Simulation summary

| Crystal | Space group | System | Functional | Remark | Result |
|---|---|---|---|---|---|
| Ag3CuCl4 | #121 | - | r2SCAN+rVV10 | - | heat of formation -0.6 eV per atom |
| YAl3O6 | #146 | +1.5% [0001] uniaxial strain | SCAN+rVV10 | - | E(ε) − E(0) 1.803 meV/atom; stress along the uniaxial loading direction (positive for tension) 4.341 GPa |
| Fe9Al2Zn | P-3m1 | - | DFT (r2SCAN) | - | density of states N(E) averaged over approximately E_F ± 0.4 eV 0.516 states/eV per atom; spin polarization P close to the Fermi level -57.83 %; maximum zone-centre vibrational frequency of the computational cell 367.5 1/cm; max. atomic spin moment m_s 2.644 Bohr magnetons; mixing enthalpy with respect to Pm-3m Fe3Zn and Pm-3m Fe3Al -2.268 meV/atom |
| La2AsTe | R-3m | +1% biaxial strain in the (11-20) plane, other dimensions held | DFT (PBEsol) | without LO-TO splitting | highest optical phonon frequency at Γ 170 1/cm |
| As2OSeS | #1 | biaxially strained by -2.4% in the (010) plane | HSE06+D3(BJ) | - | calculated band-gap energy 1.2 eV |
| Rh4AgLi | #47 | sheared by +2.4% between the [010] and [001] axes | DFT (r2SCAN) | - | density of states N(E) averaged over approximately E_F ± 0.2 eV 1.105 states/eV per atom; E(ε) − E(0) 2.305 meV/atom; τ 2.196 GPa |
| CaPdRhP2 | #119 | - | r2SCAN+SOC | - | volume 16 Å^3/atom |
| SrPtPdGa2 | #119 | - | DFT (r2SCAN) | - | ρ_0 × λ (∥ c) 17.09 10⁻¹⁶ Ω m² |